Within LDA, strontium copper tungstate in I4/m is found to have a DOS near E$_{F}$ (about ±0.2 eV) of 0.304 states/eV per atom.

Within PBEsol, Ni3P2 in P-4m2 is found to have a DOS near E$_{F}$ (about ±0.2 eV) of 0.716 states/eV per atom.